First-principles data

Calculations on a (001)-oriented surface of ZrNiSi [I4/mmm, no. 139] (12.9 Å thick) with DFT-PBEsol yield an E_vac − E_F of 3.02 eV.